Simulation summary

Compound & Symmetry & Theory & Result \\
\hline
monoclinic strontium silver chromium telluride (SrAgCrTe$_{3}$) & No. 11 & r2SCAN+rVV10 & electrons per atom (filled shells, Ag 4d) 9.9; band centre from the valence band top (filled shells, Ag 4d) -4.82 eV; electrons per atom (filled shells, Cr 3d) 4.8; band centre from the valence band top (filled shells, Cr 3d) -2.61 eV; electrons per atom (filled shells, Te 5s) 1.8; band centre from the valence band top (filled shells, Te 5s) -11.44 eV \\
orthorhombic HoPtAl intermetallic & No. 62 & r²SCAN & electrons per atom (filled shells, Ho 5d) 2.1; band centre from the Fermi level (filled shells, Ho 5d) -2.95 eV; electrons per atom (filled shells, Pt 5d) 9.0; band centre from the Fermi level (filled shells, Pt 5d) -4.07 eV; electrons per atom (filled shells, Al 3p) 2.3; band centre from the Fermi level (filled shells, Al 3p) -3.23 eV \\
triclinic ErMoO$_{4}$Br & No. 2 & r²SCAN & electrons per atom (filled shells, Br 4p) 5.4; band centre from the valence band top (filled shells, Br 4p) -1.31 eV \\
tetragonal CH$_{3}$NdO$_{7}$S & No. 78 & r2SCAN+rVV10 & electrons per atom (filled shells, S 3p) 1.2; band centre from the valence band top (filled shells, S 3p) -6.08 eV; electrons per atom (filled shells, O 2p) 4.8; band centre from the valence band top (filled shells, O 2p) -2.96 eV \\
triclinic K$_{2}$B$_{10}$O$_{14}$(OH)$_{4}$·H$_{2}$O & No. 2 & r²SCAN & electrons per atom (filled shells, O 2p) 4.9; band centre from the valence band top (filled shells, O 2p) -2.87 eV \\
cubic MnCuAu$_{2}$ intermetallic & No. 225 & r²SCAN & electrons per atom (filled shells, Mn 3d) 5.5; band centre from the Fermi level (filled shells, Mn 3d) -3.49 eV; electrons per atom (filled shells, Cu 3d) 9.8; band centre from the Fermi level (filled shells, Cu 3d) -2.54 eV; electrons per atom (filled shells, Au 5d) 9.7; band centre from the Fermi level (filled shells, Au 5d) -5.00 eV \\
orthorhombic BaAlSn$_{3}$ intermetallic & No. 63 & r²SCAN & electrons per atom (filled shells, Sn 5p) 2.8; band centre from the Fermi level (filled shells, Sn 5p) -2.84 eV \\
La2Co5Zn5 & Pmmm & r²SCAN & electrons per atom (filled shells, Zn 3d) 9.9; band centre from the Fermi level (filled shells, Zn 3d) -7.54 eV \\
orthorhombic Mn$_{5}$Pt$_{6}$Ga intermetallic & No. 71 & r²SCAN & electrons per atom (filled shells, Ga 4p) 2.5; band centre from the Fermi level (filled shells, Ga 4p) -4.55 eV \\
Pb3Sb8S15 & C2/c & r2SCAN+rVV10 & electrons per atom (filled shells, S 3p) 4.6; band centre from the valence band top (filled shells, S 3p) -2.41 eV \\
NaRuF6 & R-3 & r²SCAN & electrons per atom (filled shells, Ru 4d) 5.2; band centre from the valence band top (filled shells, Ru 4d) -4.19 eV; electrons per atom (filled shells, F 2p) 5.5; band centre from the valence band top (filled shells, F 2p) -2.89 eV \\
monoclinic cesium titanium telluride (CsTi$_{5}$Te$_{8}$) & No. 12 & r2SCAN+rVV10 & electrons per atom (filled shells, Te 5p) 4.5; band centre from the Fermi level (filled shells, Te 5p) -3.22 eV \\
Ca5Rh2 & C2/m & r²SCAN & electrons per atom (filled shells, Rh 4d) 9.0; band centre from the Fermi level (filled shells, Rh 4d) -1.78 eV \\
monoclinic rubidium silver molybdenum bromide (RbAgMoBr$_{6}$) & No. 15 & r2SCAN+U+rVV10 & electrons per atom (filled shells, Br 4p) 5.4; band centre from the valence band top (filled shells, Br 4p) -1.93 eV \\
Ca3CdON2 & P4/mmm & r²SCAN & electrons per atom (filled shells, Cd 4d) 9.9; band centre from the valence band top (filled shells, Cd 4d) -9.11 eV; electrons per atom (filled shells, O 2p) 5.4; band centre from the valence band top (filled shells, O 2p) -3.29 eV; electrons per atom (filled shells, N 2p) 4.7; band centre from the valence band top (filled shells, N 2p) -1.72 eV \\
tetragonal Ac$_{3}$O$_{4}$I & No. 123 & r²SCAN & electrons per atom (filled shells, I 5p) 5.3; band centre from the valence band top (filled shells, I 5p) -2.24 eV \\